a-InGaZnO4, In atom (bonded to 5 O and 1 H; to 6 O without the defect; 2.03 Å from the defect) at an O vacancy holding one H (charge -1; as H on metal; the missing O was bonded to 2 In and 2 Zn; nearest metals Zn at 1.6 Å, Zn at 2.2 Å, In at 2.3 Å, In at 2.6 Å and Zn at 3.1 Å) / DFT (r2SCAN) (remark: such values missed their lab check, which had only other elements; a learned potential made the glass; it may ionize in a larger cell; metals trap two of the electrons, and in HSE06 such forms are almost never as stable as charge +1; includes a lasting rearrangement of the glass) / QCC C_Q for In-115: 245 MHz / asymmetry parameter of the nuclear quadrupole interaction: 0.42